Computed values

molecular H2 at an interstitial site in a-Ga-Zn-O (Ga:Zn atomic ratio 2:1), relative to H2 in the gas phase, Fermi level at the CBM, averaged over positions next to voids | hybrid DFT (HSE06) (remark: a learned potential made the glass; not checked against measurements) | defect formation energy (DFE) for q = 0, H2 in molecular form: 0.14 eV